DFT results

orthorhombic ScCuSb2S5 [Cmc21], antimony-on-scandium antisite defect
functional: DD-RSH-CAM
remark: further charges may be stable
E(0/+2) - E_VBM: 0.45 eV
E_CBM - E(0/+2): 1.23 eV

monoclinic niobium trisulfide [P21/c], substitutional nitrogen on the sulfur site, site 4e at 0.13 0.07 0.92
functional: r2SCAN+rVV10 with HSE06 band edges
no. of unpaired electrons for defect charge +1: 0.00
no. of unpaired electrons for defect charge 0: 1
no. of unpaired electrons for defect charge -1: 0.00

Zr5Ge3 [P63/mcm], neutral Zr vacancy, site 4d at 1/3 2/3 0, Zr-rich
functional: DFT (r2SCAN)
formation energy E_f: 2.48 eV

orthorhombic La3SrO4Se3 [Amm2], (010) surface plane, La3SrO4Se3-terminated, with La3SrO4Se3 beneath
functional: DFT (r2SCAN)
perpendicular relaxation of the outermost lanthanum atoms away from the slab's central plane: -0.23 Å
perpendicular relaxation of the outermost strontium atoms away from the slab's central plane: -0.24 Å

Ti2GeSi [P21/m], dilute As solute
functional: DFT (r2SCAN)
remark: it replaces Ge
enthalpy of dissolution per solute atom at saturation: 0.64 eV
volume change ΔV: 0.1 Å³ per solute atom

monoclinic Bi6ZnO15P2 [C2], vacant zinc site, in the growth that favours it most
functional: r2SCAN with HSE06 band edges
energy of defect formation with the Fermi level at the gap centre: 1.11 eV

monoclinic Sc6Sb5Se [C2/m], (010) surface plane, Sc2Sb2-terminated, with Sc2SbSe beneath
functional: DFT (r2SCAN)
mean of the two principal surface stresses (tension positive): 1.4 N/m

AgCuInGaTe4 [I-4], (110) surface, ending in Te over AgGa, from the bulk band edges
functional: hybrid DFT (HSE06)
CBM depth below vacuum: 4.17 eV